{"formula": "PtMoSe3Te", "sg": "P3m1", "xc": "r2SCAN+rVV10", "remark": "doubtful: it includes the strain energy of another functional's geometry", "formation energy [eV atom⁻¹]": -0.19}
{"formula": "ZnGeN2", "sg": "P3m1", "xc": "DFT-PBE", "remark": "doubtful: it includes the strain energy of another functional's geometry", "formation energy [eV atom⁻¹]": 0.03}
{"formula": "HfN", "sg": "F-43m", "xc": "MS2", "formation energy [eV atom⁻¹]": -1.52, "expt.": "HfN (Fm-3m): formation enthalpy -1.94 eV/atom (298 K)"}
{"formula": "NbP", "sg": "P63/mmc", "case": "started as NiAs type", "xc": "PET-OMat-S (machine-learned potential)", "formation energy [eV atom⁻¹]": -0.90}
{"formula": "ordered GeS0.5Se0.5", "sg": "P21/c", "xc": "DFT-PBEsol", "remark": "doubtful: it includes the strain energy of another functional's geometry", "formation energy [eV atom⁻¹]": -0.26}
{"formula": "BiTaO4", "sg": "I41/a", "xc": "SevenNet-0 (machine-learned potential)", "formation energy [eV atom⁻¹]": -2.24}
{"formula": "Ga3AlB2P6", "sg": "P-6m2", "xc": "PBE+D3(BJ)", "formation energy [eV atom⁻¹]": 0.32}
{"formula": "NaGeVO5", "sg": "C2/c", "xc": "PBE+U", "formation energy [eV atom⁻¹]": -2.21}